When a two-dimensional (2D) nanosheet of Mo1 Se3 Te1 W1 (space group C2/m) (2 layers) is calculated with PBE+D3(BJ), the cleaving energy is 0.61 J/m^2.

We ran r2SCAN on a sheet of Ge2SSe (space group Pmc21) (3 layers) (remark: doubtful: it includes the strain energy of another functional's geometry) and found that its cleaving energy is 0.24 J/m^2.

When a sheet of graphite (C) (space group P63/mmc) (3 layers) is calculated with LDA, the cleaving energy is 0.19 J/m^2.

We ran LDA on a sheet of 1T-SnSe2 (space group P-3m1) (3 layers) and found that its cleaving energy is 0.21 J/m^2.

When a sheet of 4H-PbI2 (space group P63mc) (1 layer) is calculated with PBE+D3(BJ), the cleaving energy is 0.20 J/m^2.

When a sheet of HfSSe (space group Cm) (2 layers) is calculated with r2SCAN+D3(BJ), the cleaving energy is 0.34 J/m^2.

We ran LDA on a two-dimensional (2D) nanosheet of Cu1 O2 Sn1 (space group P4mm) (2 layers) (remark: doubtful) and found that its cleaving energy is 0.48 J/m^2.

We ran SevenNet-0+D3(BJ) (machine-learned potential) on a sheet of Hf4ZrS10 (space group C2/m) (2 layers) and found that its cleaving energy is 0.44 J/m^2.